We ran r2SCAN+D3(BJ) on magnesium-site gallium in magnesium copper phosphide (MgCuP) (P6_3/mmc) (25% Ga) and found that its density of states within about 0.4 eV of the Fermi level is 0.160 states/eV per atom. We ran MS-PBEl on Ca2Pd3Sb2 (C2/m) and found that its density of states within about 0.2 eV of the Fermi level is 0.422 states/eV per atom. We ran r²SCAN on Co8P8Te5Se3 (P1) and found that its mean electron effective mass is 1.30 electron masses. When a neutral S-on-Te antisite in Zn4S2SeTe (Pmm2) (32-atom cell, from the pure elements) is calculated with HSE (remark: doubtful: it includes the strain energy of another functional's geometry), the formation energy is -0.91 eV. When a neutral vacancy on the nickel sublattice (site 1 of 5) in vanadium nickel germanide (VNi14Ge) (P4/mmm) (32-atom cell, from the pure elements) is calculated with SevenNet-0 (machine-learned potential), the formation energy is 1.34 eV. We ran DD-RSH-CAM on a neutral vacancy on the zinc sublattice (site 5 of 7) in magnesium zinc oxide (MgZn7O8) (Cm) (32-atom cell) and found that its theoretical gap between filled and empty levels is 1.725 eV, its net spin moment of the cell is 2 μB and its largest spin moment on one atom is 0.688 μB. When a slab model of the (110) surface of ZrTaRu intermetallic (about 11 Å thick, with Co for the outermost Ru) is calculated with GGA-PBEsol, the work function is 3.93 eV. When a freestanding sheet of HfZr2S3Se3 (Cm) (2 layers) is calculated with HSE06+D3(BJ) (remark: doubtful), the electron affinity is 4.92 eV. We ran AM05 on platinum-site aluminum (site 2 of 2) in RhPt4Cu7 intermetallic (P-3m1) (6.25% Al) and found that its density of states within about 0.4 eV of the Fermi level is 0.549 states/eV per atom. We ran PBEsol+DMFT on S substituting for Se (next to 4 In) in CaMnIn4Se8 (R3m) (1 in 16) and found that its largest lasting moment of a d shell in the paramagnet is 4.527 μB and its largest instantaneous moment of a d shell is 4.567 μB. When cesium vanadium fluoride (CsVF3) (Pm-3m) is calculated with HSE, the theoretical widest gap near the Fermi level is 4.924 eV, the theoretical gap between filled and empty levels is 4.924 eV and the largest spin moment on one atom is 2.478 μB. We ran r²SCAN on Cs2IrOCl5 (Cmcm) and found that its net magnetic moment is 0.22 μB per atom.